* gaseous MoCp2(OH), name: bis(cyclopentadienyl)(hydroxo)molybdenum: ωB97X-D3(BJ) stockholder (Hirshfeld) charge on Mo 0.44 e, Hirshfeld fragment charge of each Cp -0.08 e, Hirshfeld charge of the hydroxo ligand -0.29 e, Mo Hirshfeld spin population 0.70, Hirshfeld spin population on each cyclopentadienyl ligand 0.09, spin population (Hirshfeld) of the hydroxido ligand 0.14
* chlorine interstitial in low-density a-InGaZnO4 with a density of 5.53 g cm⁻³, at a site where it is a chloride anion at net charge -1, Cl bound to Zn neighbors at 2.28 and 2.63 Å, electron chemical potential at the CBM, μ_Cl = ½μ(Cl2): DFT (r2SCAN) (remark: a learned potential made the glass; not checked against measurements; one site in one model) defect formation energy E^f[X^q] for q = -1 -0.92 eV
* gaseous FSO3H, name: fluorosulfonic acid: ωB97M-V//ωB97X-D3(BJ) contribution of oxygen 2p atomic orbitals to the molecular orbital holding the excess electron in the dissociated anion 55 %, contribution of sulfur 3p atomic orbitals to the molecular orbital holding the excess electron in the dissociated anion 19 %, contribution of sulfur 3s atomic orbitals to the molecular orbital holding the excess electron in the dissociated anion 16 %, proportion of the fragmented anion's extra-electron orbital not accounted for by shells occupied in the isolated atoms 10 %, root-mean-square (RMS) radius of the attached electron's orbital in the fragmented anion 1.6 Å
* gas-phase reaction ZnMe(CH2tBu) → ZnMe + CH2tBu: a collision-limit estimate on PBE0-D3(BJ) (remark: not checked against measurements) common logarithm of an upper bound on the high-pressure-limit rate constant in s⁻¹ at 200 °C -12.0, common logarithm of an upper bound on the high-pressure-limit rate constant in s⁻¹ at 300 °C -6.6, common logarithm of an upper bound on the high-pressure-limit rate constant in s⁻¹ at 400 °C -2.7
* Ru(10-15): cyclo[C(CHC)CHCHCHCHCH]* → cyclo[C(CC)CHCHCHCHCH]* + H*: rev-vdW-DF2 stretched C-H bond length in the TS geometry (bond breaking) 1.56 Å, imaginary frequency of the transition state (magnitude, rigid slab) 997 cm⁻¹, Q_ads^TS (Bader, net) -1.12 e, ZPVE correction to the forward barrier height -0.18 eV
* Mo (space group Im-3m, #229), self-supporting film (orientation (110), thickness 1.12 nm), slab of 5 atomic layers, ordered H adlayer (7.1 atoms/nm²) on the top surface, 300 K, transport along [001]: RPBE on rescaled r2SCAN geometries (remark: not checked against measurements) Sharvin conductance per unit width 16.5 G₀/nm, specific ballistic conductance G_b/A 1.14 ×10¹⁵ S/m², specific ballistic conductance (G/A) divided by its bulk value 0.914, conductivity relative to bulk at the same constant relaxation time 0.666, ballistic conductance normalised by that of the bare film for the same transport direction 0.834
* amorphous ternary oxide containing indium and gallium in a mole ratio of 1 to 2, O atom (bonded to 3 Ga at 1.86 to 1.96 Å), pristine structure from quench run 1: DFT (r2SCAN) (remark: such values missed their lab check; a learned potential made the glass) ¹⁷O quadrupolar coupling constant C_Q 4.98 MHz, asymmetry parameter of the nuclear quadrupole interaction 0.67
* hydrogenated amorphous silicon carbon nitride (SiCN:H) with 39 at.% H (model composition Si36N22C28H54), reaction Si-N + NH3 → Si-NH2 + H-N of one molecule with one Si-N bond, one representative bond, length 1.72 Å, reacting Si center with 2 N and 2 C neighbors, departing N with 3 Si at 113° and 121° relative to the bond: r2SCAN+rVV10 (remark: the glass is a bond-switching model) ΔE_ZPE (free gas + empty glass → pre-reactive complex) 0.03 eV